First-principles data

Q: What does r2SCAN+rVV10 give for Sn [I4/mmm]?
A: The volumetric mass density is 6.50 g/cc, the E_compound − E_competing phases is 120 meV atom⁻¹, the atomization energy per atom is 3.35 eV/atom and the N(EF) is 0.48 per eV per atom.
When Sn (phase not stated) is measured, the cohesive energy is 301 kJ/mol, or 3.12 eV per atom (atomization enthalpy at 0 K). When Sn (white, tetragonal, I41/amd) is measured, the density is 7.31 g/cm³ (298 K).

Q: What does r2SCAN give for NaMg2Zr2N [P-3m1]?
A: The volumetric mass density is 3.53 g/cc, the E_compound − E_competing phases is 59 meV atom⁻¹, the atomization energy per atom is 4.08 eV/atom and the N(EF) is 0.29 per eV per atom.

Task: estimate the r2SCAN result for Nb11WB12 [Pm].
Answer: volumetric mass density 8.16 g/cc, E_compound − E_competing phases 1 meV atom⁻¹, atomization energy per atom 7.17 eV/atom and N(EF) 0.23 per eV per atom

Task: estimate the r2SCAN result for Ba4MgHf3O11 [Pmmm].
Answer: volumetric mass density 7.46 g/cc, E_compound − E_competing phases 81 meV atom⁻¹ and atomization energy per atom 6.59 eV/atom

Q: What does r2SCAN give for InReN2 [I-42d]?
A: The volumetric mass density is 7.54 g/cc, the E_compound − E_competing phases is 281 meV atom⁻¹, the atomization energy per atom is 4.64 eV/atom and the N(EF) is 0.49 per eV per atom.

Task: estimate the r2SCAN+rVV10 result for Mg4TeSe3 [P4/nmm].
Answer: volumetric mass density 4.39 g/cc, E_compound − E_competing phases 36 meV atom⁻¹ and atomization energy per atom 3.56 eV/atom

Q: What does HSEsol give for Sr7HgSc16Se32 [Cm]?
A: The volumetric mass density is 4.55 g/cc and the E_compound − E_competing phases is 33 meV atom⁻¹.

Q: What does r2SCAN+rVV10 give for Ac2GaN3 [C2/c]?
A: The volumetric mass density is 9.31 g/cc, the E_compound − E_competing phases is -84 meV atom⁻¹ and the atomization energy per atom is 5.41 eV/atom.

Q: What does r2SCAN give for half-Heusler HfRhAs [F-43m]?
A: The volumetric mass density is 10.72 g/cc, the E_compound − E_competing phases is -92 meV atom⁻¹ and the atomization energy per atom is 5.96 eV/atom.

Q: What does r2SCAN give for Ti6Sn2H [I4/mmm] (no spin)?
A: The volumetric mass density is 6.07 g/cc, the atomization energy per atom is 4.48 eV/atom and the N(EF) is 1.301 per eV per atom.

Q: What does r2SCAN give for RhTaO4 [I41md]?
A: The volumetric mass density is 8.58 g/cc, the E_compound − E_competing phases is 12 meV atom⁻¹ and the atomization energy per atom is 6.31 eV/atom.

Q: What does PBEsol give for La3Co4Si2B2Br [I-4m2]?
A: The volumetric mass density is 6.41 g/cc, the E_compound − E_competing phases is 35 meV atom⁻¹ and the N(EF) is 0.54 per eV per atom.

Q: What does r2SCAN+rVV10 give for ZnInAsTe [Cc]?
A: The volumetric mass density is 5.65 g/cc, the E_compound − E_competing phases is 28 meV atom⁻¹ and the atomization energy per atom is 2.89 eV/atom.

Task: estimate the r2SCAN result for IrAl [P213].
Answer: volumetric mass density 13.00 g/cc, E_compound − E_competing phases 173 meV atom⁻¹ and atomization energy per atom 6.22 eV/atom
Experimentally, IrAl (Pm-3m) has a density of 13.709 g/cm³ (X-ray).

Q: What does r2SCAN give for AlZrF7 [Cmme]?
A: The volumetric mass density is 4.07 g/cc and the atomization energy per atom is 5.64 eV/atom.

Q: What does r2SCAN+rVV10 give for Mg2SiSb2Te [I-4m2]?
A: The volumetric mass density is 4.00 g/cc, the E_compound − E_competing phases is 139 meV atom⁻¹ and the atomization energy per atom is 3.10 eV/atom.

Q: What does r2SCAN give for YZrGa4 [I-4m2]?
A: The volumetric mass density is 6.63 g/cc, the E_compound − E_competing phases is 139 meV atom⁻¹, the atomization energy per atom is 4.10 eV/atom and the N(EF) is 0.41 per eV per atom.

Task: estimate the r2SCAN result for ScSbO3 [R3m].
Answer: volumetric mass density 4.82 g/cc, E_compound − E_competing phases 67 meV atom⁻¹ and atomization energy per atom 5.58 eV/atom

Q: What does r2SCAN give for Ni4H3 [I4/mmm]?
A: The volumetric mass density is 8.23 g/cc, the E_compound − E_competing phases is 29 meV atom⁻¹, the atomization energy per atom is 3.64 eV/atom and the N(EF) is 0.48 per eV per atom.

Task: estimate the r2SCAN result for Cs6Ta3Ni3Cu2Zn2As10 [P-4m2].
Answer: volumetric mass density 5.91 g/cc, E_compound − E_competing phases 47 meV atom⁻¹, atomization energy per atom 3.60 eV/atom and N(EF) 0.27 per eV per atom

Q: What does r2SCAN+U give for Pb2ThO4 [I4/mmm]?
A: The volumetric mass density is 9.16 g/cc and the E_compound − E_competing phases is 33 meV atom⁻¹.

Q: What does r2SCAN give for Fe2Ga [I4/mmm]?
A: The volumetric mass density is 8.09 g/cc, the E_compound − E_competing phases is 21 meV atom⁻¹, the atomization energy per atom is 4.16 eV/atom and the N(EF) is 0.30 per eV per atom.

Q: What does r2SCAN give for RhPtSb [Pnma]?
A: The volumetric mass density is 13.55 g/cc, the E_compound − E_competing phases is 61 meV atom⁻¹, the atomization energy per atom is 4.86 eV/atom and the N(EF) is 0.27 per eV per atom.

Task: estimate the r2SCAN result for Heusler Pd2HfSn [Fm-3m].
Answer: volumetric mass density 12.00 g/cc, E_compound − E_competing phases 59 meV atom⁻¹, atomization energy per atom 5.16 eV/atom and N(EF) 0.38 per eV per atom

Q: What does r2SCAN+rVV10 give for PbTiGe4O12 [P-31m]?
A: The volumetric mass density is 6.74 g/cc, the E_compound − E_competing phases is 35 meV atom⁻¹ and the atomization energy per atom is 5.22 eV/atom.

Q: What does r2SCAN+rVV10 give for 4Ha-TaSe2?
A: The volumetric mass density is 8.42 g/cc, the E_compound − E_competing phases is -68 meV atom⁻¹ and the N(EF) is 0.45 per eV per atom.
When it is measured, the density is 8.665 g/cm³ (4Ha).

Q: What does r2SCAN give for Na2HgSiS4 [I-4]?
A: The volumetric mass density is 3.44 g/cc, the E_compound − E_competing phases is 27 meV atom⁻¹ and the atomization energy per atom is 3.32 eV/atom.

Q: What does r2SCAN give for τ-Ni23B6?
A: The volumetric mass density is 8.51 g/cc, the E_compound − E_competing phases is 29 meV atom⁻¹, the atomization energy per atom is 5.14 eV/atom and the N(EF) is 0.74 per eV per atom.

Q: What does r2SCAN+U give for Na2Ni2Mo3O12 [P212121]?
A: The volumetric mass density is 4.22 g/cc and the E_compound − E_competing phases is -12 meV atom⁻¹.

Q: What does r2SCAN give for CsGaTeS [Cc]?
A: The volumetric mass density is 4.03 g/cc, the E_compound − E_competing phases is 32 meV atom⁻¹ and the atomization energy per atom is 3.24 eV/atom.

Task: estimate the r2SCAN result for Pd2Cu [P-3m1].
Answer: volumetric mass density 10.99 g/cc, E_compound − E_competing phases 24 meV atom⁻¹, atomization energy per atom 4.08 eV/atom and N(EF) 1.09 per eV per atom

Q: What does r2SCAN give for Nb14CrB30 [P6/mmm]?
A: The volumetric mass density is 6.74 g/cc, the E_compound − E_competing phases is 6 meV atom⁻¹, the atomization energy per atom is 6.93 eV/atom and the N(EF) is 0.27 per eV per atom.